Calculated properties

compound, space group, case, theory, calculated band gap [eV]
Rb₂AgNbSe₄, "Fddd, orthorhombic", -, GW (G0W0 from HSE06), 3.3
Cd₂SnO₄, "Pbam, orthorhombic", -, HSE06, 2.1
RbLiCd₃S₄, "Cm, monoclinic", -, r2SCANh, 2.7
dhcp FeH, -, -, r2SCAN, 0.0
Y3NiAlSe7, P63, -, HSE06, 2.3
perovskite KZnF₃, "Pm3̄m, cubic", -, an optimally tuned hybrid with spin-orbit coupling, 9.5
CuGePSe, R3m, -, r2SCAN, 0.0
TiTaSi, I4/mmm, -, r2SCAN, 0.0
Mo2TeS3, P3m1, start: HSE06, GW (G0W0 from HSE06), 0.6
SiNCl, "Pca2₁, orthorhombic", -, HSE06, 7.0
Ti6Rh7Al16, Fm-3m, -, r2SCAN, 0.0
Sn₃S₄, "C2/m, monoclinic", -, HSE06, 1.9